Computed values

r2SCAN gives a neutral Ni vacancy (next to 2 Pt and 6 Sn) in Pt2Ni3Sn4 (P3m1) (36-atom cell) an average DOS within approximately ±0.4 eV of the Fermi level of 0.430 states/eV per atom.
SevenNet-0 (machine-learned potential) gives the (11-20) RuCo$_2$Ag surface (P3m1, trigonal) (thickness t = 7.9 Å) an E$_{surf}$ of 1.76 J m-2.
r2SCAN predicts that the (110) Fe$_5$Co$_2$Pt$_2$Ni surface (P4mm, tetragonal) (thickness t = 7.6 Å) has an average nearest-neighbor distance of 2.459 Å, an extent of the slab's atomic coordinates along the surface normal of 6.216 Å and a closest atom–atom distance of 2.320 Å.
HSE06 gives Li$_{18}$Th$_9$As$_{17}$Se (R3m, rhombohedral) a computed largest energy gap near the Fermi level of 1.446 eV and a computed ε(lowest unoccupied) − ε(highest occupied) of 0.000 eV.
M06-SX gives BiSbV$_2$O$_8$ (Pnc2, orthorhombic) (remark: doubtful: it includes the strain energy of another functional's geometry) an alloy formation enthalpy from the Pbcn parent compounds BiVO$_4$ and SbVO$_4$ of -1.663 meV atom⁻¹.
HSE06 predicts that the (101) K$_2$MnCl$_4$Br$_2$ surface (I4/mmm, tetragonal) (thickness t = 22.6 Å) has an E$_{vac}$ − E$_{CBM}$ of 5.73 eV.
HSE06 predicts that VFeSb (P6$_3$/mmc, hexagonal) has an average DOS within approximately ±0.2 eV of the Fermi level of 0.343 states/eV per atom, a near-E$_F$ spin polarization of -22.44 % and a maximum local spin moment of 2.487 μ_B.
HSEsol predicts that TiNb$_3$MoNi (I4/mmm, tetragonal) has an atomic volume of 15.6 Å3/atom.
PBEsol+DMFT predicts that Ti2ZnN (P63/mmc) has a maximum PM-phase persistent d-shell moment of 0.094 μ_B and a largest unscreened (instantaneous) d-shell local moment of 1.574 μ_B.
PBEsol predicts that a neutral H interstitial in LiCaN (P42/mmc) (24-atom cell) (remark: doubtful) has a net spin magnetic moment per cell of 0.183 μ_B and a maximum local spin moment of 0.004 μ_B.
HSE06 gives CrTa$_2$NbC$_4$ (R3m, rhombohedral) an average DOS within approximately ±0.4 eV of the Fermi level of 0.233 states/eV per atom, a near-E$_F$ spin polarization of -8.64 % and a maximum local spin moment of 2.474 μ_B.
PBEsol predicts that V4W5 (C2/m) (remark: without LO-TO splitting) has a highest phonon wavenumber at q = 0 (without LO–TO splitting) of 302 cm-1.
r2SCAN+SOC gives a substitutional As impurity at the Bi site (As$_{Bi}$) in Pt$_5$GaBi (P4/mmm, tetragonal) (1 out of 4) an energy of substitution of -0.29 eV.
r2SCAN gives the (111) iron surface (Fm-3m, cubic) (thickness t = 9.8 Å) (remark: doubtful) a maximum local spin moment of 3.058 μ_B.
r2SCAN gives the (11-20) Ir$_2$PdNi surface (R-3m, rhombohedral) (thickness t = 6.7 Å) an E$_{surf}$ of 2.58 J m-2.
r2SCAN+SOC gives the neutral Ta vacancy (V$_{Ta}$) in TaRuPtPd (Pmmm, orthorhombic) (32-atom supercell) an average DOS within approximately ±0.4 eV of the Fermi level of 0.765 states/eV per atom.